Simulation summary

Crystal & Case & Method & Remark & Result \\
\hline
TiN (100), bare & reaction RuO4 → RuO3* + O* at a full inhibitor layer of trimethoxy(propyl)silane (bound by Si(nPr)(OMe)3 → SiC5H13O2* + CH3O*; 1.7 per nm²), 1.78 nm² supercell, gas pressure 10 Pa & transition-state theory on rev-vdW-DF2//r2SCAN+rVV10 & not checked against measurements; an unconfirmed saddle; other bonds change too; with estimated vibrations & log10 of the site-normalised net rate (s⁻¹) at 150 °C, parallel reactions not considered 4.3; log10 of the site-normalised net rate (s⁻¹) at 250 °C, parallel reactions not considered 4.3; log10 of the site-normalised net rate (s⁻¹) at 350 °C, parallel reactions not considered 4.2 \\
amorphous InGaZnO4 & O atom (neighbours Ga at 1.91 Å (which has 4 O), Ga at 1.96 Å (5 O), Ga at 1.97 Å (3 O), In at 2.47 Å (6 O); 3.25 Å from the defect) at an O vacancy (charge 0; the missing O was bonded to 1 Ga and 3 Zn; nearest metals Ga at 1.5 Å, Zn at 1.5 Å, Zn at 2.6 Å, Zn at 2.7 Å and Ga at 3.6 Å) & DFT-r2SCAN & not checked against measurements; a learned potential made the glass; with the core hole its sign may differ & initial-state O 1s core-level shift (CLS) from the mean O binding energy in the defect-free film 0.16 eV; O 1s binding energy shift in the initial-state approximation, relative to the same atom without the defect -0.29 eV \\